Computed values

compound	symmetry	case	theory	remark	result
Ni	Fm-3m	pure shear stress on the (001) plane in the [110] direction	DFT (PBEsol)	past the first instability in PBEsol	strain along the plane normal under 17.5% shear 5.3 %; strain along the plane normal under 21% shear 7.0 %; strain along the plane normal under 24.5% shear 8.8 %; strain along the plane normal under 28% shear 10.5 %
reaction Ir(C2H4)2(Cp)* → Ir(cyclo[CCHCHCHCH])(C2H4)2* + H* on Ir(111)	-	-	harmonic transition-state theory on rev-vdW-DF2	this method missed its lab check on barriers; the barrier may be too low, as DFT didn't follow the whole path; no saddle, as the path falls straight to the products	log10 kf(200 °C) in s⁻¹ 11.9; log10 kf(300 °C) in s⁻¹ 12.1; log10 kf(400 °C) in s⁻¹ 12.3
reaction Rh(MeCp)(chd)* → Rh(chd)* + (MeCp)* on Rh(111) precovered with 1.3 (MeCp) per nm²	-	1.57 nm² cell, chd: 1,3-cyclohexadiene	r2SCAN+rVV10//rev-vdW-DF2	the same calculation in rev-vdW-DF2 missed its lab check on clean surfaces' barriers; the saddle is mainly another motion than the bond's breaking; the slab's lower magnetic state isn't used	forward activation barrier from the adsorbed reactant 0.56 eV
post-reaction complex for the gas-phase ligand metathesis ReF6 + Al(CH3)2Cl → ReClF5 + Al(CH3)2F	-	spin-1/2 state	PBE0-D3(BJ)//ωB97X-D3(BJ)	not checked against measurements; strong spin-orbit coupling is left out	ΔH(298 K) relative to separated reactants -62.1 kJ mol⁻¹
wurtzite BeO	P63mc	Ar migration by the interstitial mechanism, path: the lowest for long-range travel, charge 0	DFT (r2SCAN)	a rival form or path lies close; not checked against measurements	activation energy for migration under hydrostatic strain, volume change -1.5% 1.240 eV; activation energy for migration under hydrostatic strain, volume change +1.5% 1.269 eV; Em at -2% biaxial (001) in-plane strain 1.854 eV; Em at +2% biaxial (001) in-plane strain 0.738 eV; activation energy for migration in the most favorable orientation, uniaxially stressed along [100] to -1% strain 1.251 eV; activation energy for migration in the most favorable orientation, uniaxially stressed along [100] to +1% strain 1.099 eV
aqueous peracetic acid oxidizing the Si-Si bond of the SiGe model cluster SiF3-Si(GeH3)3	-	3 additional explicit water molecules, 1 M etchant, stepwise oxidation	ωB97M-V/C-PCM//B3LYP-D4	this method missed its lab check; the change with temperature is unreliable	per-bond log10 TST rate (rate in s⁻¹) for 1 M etchant at T = 80 °C 3.3
HfSiO4	I41/amd	B on Si's site next to Ti on Hf's site, in its lowest form at each charge	hybrid DFT (HSE06)	not checked against measurements	lowest eigenvalue of the elastic dipole tensor in charge state -1, with the Fermi level at the VBM (positive for lattice expansion) -16.5 eV; intermediate principal component of the defect elastic dipole in charge state -1, Fermi energy at the valence-band maximum, positive for a defect that expands the host -16.2 eV; P_max(q = -1, EF = E_VBM), largest eigenvalue of the elastic dipole tensor (positive = expansion) -16.1 eV
amorphous In-Zn oxide (In:Zn = 1:2)	-	Zn atom (bonded to 4 O; to 5 O without the defect; 2.03 Å from the defect) at an O vacancy (charge +2; the missing O was bonded to 1 In and 3 Zn; nearest metals Zn at 2.0 Å, Zn at 2.1 Å, Zn at 2.5 Å, In at 2.8 Å and In at 2.9 Å)	HSE06 on r2SCAN geometries	such values missed their lab check; a learned potential made the glass; includes a lasting rearrangement of the glass	zinc-67 quadrupolar coupling C_Q -18.9 MHz